Simulation summary

According to RPBE + transition-state theory with a kT/h prefactor, an O vacancy near the interface of SiO2 on 4H-SiC, polar (0001)/(000-1) faces (3.1 Å into the amorphous SiO2 from interface 1, the Si face, (0001), of 4H-SiC against SiO2, total charge 0, reaction: Si-Si + NH3 → Si-NH2 + H-Si) (remark: one path at one site in one model; the bonds that change differ from those named; an end point may not be fully relaxed; the reactants have a lower arrangement; not checked against measurements) has a log10 k_f (k_f in s⁻¹, ZPE-corrected) at 125 °C of -1.1 and a log10 k_f (k_f in s⁻¹, ZPE-corrected) at 400 °C of 4.8. At the r2SCAN+rVV10 + transition-state theory with a kT/h prefactor level, a regular Si-O bond near the interface of HfO2 on Si(001) (0.4 Å into the Si from interface 1, the upper (001) face of Si against HfO2, total charge 0, reaction: Si-O + H2O → Si-OH + H-O) (remark: one path at one site in one model; the bonds that change differ from those named; not checked against measurements) shows a log10 k_f (k_f in s⁻¹, ZPE-corrected) at 125 °C of -5.1, a log10 k_f (k_f in s⁻¹, ZPE-corrected) at 400 °C of 2.5, a log10(k_rev/s⁻¹) with zero-point energy correction at 125 °C of 3.8 and a log10(k_rev/s⁻¹) with zero-point energy correction at 400 °C of 7.7. According to RPBE + transition-state theory with a kT/h prefactor, V_O near the Si4O5N2/Si(001) interface (0.3 Å into the amorphous Si4O5N2 from interface 1, total charge 0, reaction: Si-Si + H2S → Si-SH + H-Si) (remark: one path at one site in one model; not checked against measurements) has a log10 k_f (k_f in s⁻¹, ZPE-corrected) at 125 °C of -14.4, a log10 k_f (k_f in s⁻¹, ZPE-corrected) at 400 °C of -3.0, a log10(k_rev/s⁻¹) with zero-point energy correction at 125 °C of -9.2 and a log10(k_rev/s⁻¹) with zero-point energy correction at 400 °C of 0.1. At the HISS + transition-state theory with a kT/h prefactor level, a Ge dangling bond backed by two Si and one Ge near the interface of SiO2 on relaxed Si0.75Ge0.25(001) (1.4 Å into the Si0.75Ge0.25 from interface 1, total charge +1, reaction: Ge-H + H in a bond of the channel → bare Ge + H2) (remark: one path at one site in one model; the reactants have a lower arrangement; the same calculation in HSE06 missed its lab check) shows a log10 k_f (k_f in s⁻¹, ZPE-corrected) at 125 °C of 2.8 and a log10 k_f (k_f in s⁻¹, ZPE-corrected) at 400 °C of 7.1. According to r2SCAN+rVV10 + transition-state theory with a kT/h prefactor, a silicon dangling bond backed by two Si and one Ge near the interface of SiO2 on Si0.5Ge0.5(001) biaxially strained to Si (0.8 Å into the Si0.5Ge0.5 from interface 2, total charge 0, reaction: Si-H + HF → Si-F + H2) (remark: one path at one site in one model; the reactants have a lower arrangement; not checked against measurements) has a log10 k_f (k_f in s⁻¹, ZPE-corrected) at 125 °C of -3.3 and a log10 k_f (k_f in s⁻¹, ZPE-corrected) at 400 °C of 3.6. At the RPBE + transition-state theory with a kT/h prefactor level, a Si dangling bond (backed by three O) near the interface of SiO2 on Si(110) (4.3 Å into the amorphous SiO2 from interface 2, total charge 0, reaction: Si-H + HCl → Si-Cl + H2) (remark: one path at one site in one model; the reactants have a lower arrangement; not checked against measurements) shows a log10 k_f (k_f in s⁻¹, ZPE-corrected) at 125 °C of 2.6 and a log10 k_f (k_f in s⁻¹, ZPE-corrected) at 400 °C of 7.1. According to HSE06 + transition-state theory with a kT/h prefactor, an As dangling bond (backed by one Al, one Ga and one In) near the interface of Al2O3 on As-terminated In0.5Ga0.5As(001) (1.1 Å into the In0.5Ga0.5As from interface 1, the upper As-terminated (001) face of In0.5Ga0.5As against Al2O3, total charge 0, reaction: As-H + H2O → As-OH + H2) (remark: one path at one site in one model; an end point may not be fully relaxed; may include a change elsewhere in the stack; more than one step, with one saddle converged; not checked against measurements) has a log10 k_f (k_f in s⁻¹, ZPE-corrected) at 125 °C of -8.8 and a log10 k_f (k_f in s⁻¹, ZPE-corrected) at 400 °C of 0.3. According to HISS + transition-state theory with a kT/h prefactor, an N vacancy close to the SiO2/Al0.25Ga0.75N interface for the two polar orientations of Al0.25Ga0.75N (5.9 Å into the Al0.25Ga0.75N from interface 2, the N face, (000-1), of Al0.25Ga0.75N against SiO2, total charge +2, reaction: H in the N vacancy → the vacancy + H on a nearby anion) (remark: one path at one site in one model; not checked against measurements) has a log10 k_f (k_f in s⁻¹, ZPE-corrected) at 125 °C of -20.7 and a log10 k_f (k_f in s⁻¹, ZPE-corrected) at 400 °C of -6.8. According to r2SCAN+rVV10 + transition-state theory with a kT/h prefactor, a regular Hf-O bond near the HfO2(100) (orthorhombic)/SiO2 (amorphous) interface (0.6 Å into the orthorhombic HfO2 from interface 1, total charge 0, reaction: Hf-O + H2O → Hf-OH + H-O) (remark: one path at one site in one model; a route with other bond changes is lower; not checked against measurements) has a log10 k_f (k_f in s⁻¹, ZPE-corrected) at 125 °C of 0.0, a log10 k_f (k_f in s⁻¹, ZPE-corrected) at 400 °C of 5.5, a log10(k_rev/s⁻¹) with zero-point energy correction at 125 °C of 3.7 and a log10(k_rev/s⁻¹) with zero-point energy correction at 400 °C of 7.7. At the r2SCAN + transition-state theory with a kT/h prefactor level, a-ZrO2/a-Al2O3 interface with a nearby oxygen vacancy (5.2 Å into the amorphous Al2O3 from interface 1, total charge 0, reaction: the O vacancy + H2 → 2 H on its cations) (remark: one path at one site in one model; not checked against measurements) shows a log10 k_f (k_f in s⁻¹, ZPE-corrected) at 125 °C of 7.3, a log10 k_f (k_f in s⁻¹, ZPE-corrected) at 400 °C of 9.8, a log10(k_rev/s⁻¹) with zero-point energy correction at 125 °C of -12.4 and a log10(k_rev/s⁻¹) with zero-point energy correction at 400 °C of -1.8. According to r2SCAN+rVV10 + transition-state theory with a kT/h prefactor, a near-interface O dangling bond back-bonded to three Hf for amorphous HfO2 on monolayer MoS2 (1.8 Å into the amorphous HfO2 from interface 1, total charge 0, reaction: O-H → bare O + H on a nearby anion) (remark: one path at one site in one model; not checked against measurements) has a log10 k_f (k_f in s⁻¹, ZPE-corrected) at 125 °C of 6.0, a log10 k_f (k_f in s⁻¹, ZPE-corrected) at 400 °C of 9.0, a log10(k_rev/s⁻¹) with zero-point energy correction at 125 °C of 0.4 and a log10(k_rev/s⁻¹) with zero-point energy correction at 400 °C of 5.7.